r2SCAN+rVV10 run on PbHgF₆ (space group R3̄, no. 148) finished: hole mass in the heaviest direction = 3.45 mₑ, holes' distance to the next band at their edge = 0.00 eV, electrons' least distance to the next band, among the states near their edge = 4.31 eV, holes' least distance to the next band, among the states near their edge = 0.00 eV